Crystal  Space group  Functional  Largest atomic moment [μB]  Magnetisation [T]  Size of the spin polarisation at Fermi level [%]  Lead of parallel spins over the best other order [meV per magnetic atom]
FeScY2Ge3  C2/m, no. 12  DFT (r2SCAN)  2.53  0.00  0.00  -89